Calculated properties

With ωB97X-D3(BJ), we obtain for gaseous GeCl3(OAc)⁺ (doublet, cation of: (acetato)trichlorogermane) a Cl-Ge-O bond angle (min.) of 54 °, a widest angle at germanium between Ge–Cl and Ge–O bonds of 121 ° and an O–Ge–O angle of 46 °.